Calculated properties

Task: estimate the SevenNet-0 (machine-learned potential) result for the (010) face of monoclinic Ta₅NbC₆ in #12 (9.5 Å thick film).
Answer: surface energy 2.76 J/m2

Q: What does PBE give for the (11-20) face of hexagonal aluminium monoxycarbide (Al₂CO) in #187 (3.5 Å thick film) (remark: doubtful: it includes the strain energy of another functional's geometry)?
A: The surface energy is 1.12 J/m2.